Compound	System	Theory	Remark	Surface formation energy (mean of both faces, relative to the crystal and free H2O at 0 K) [J/m^2]	Binding energy per adsorbed H2O relative to the pristine film (negative for favorable binding) [eV]
isolated slab with 8 metal-atom layers built from bulk P42/nmc HfO2 in the (110) orientation	Miller indices referred to a 3.6 × 3.6 × 5.2 Å cell, 2 H2O adsorbed per 26 Å² surface cell on each side	one-shot HSE06 on r²SCAN+rVV10 orbitals and geometries	the same calculation in r2SCAN+rVV10 missed its lab check; it may have no barrier to the lower form; only metastable	-0.14	-1.506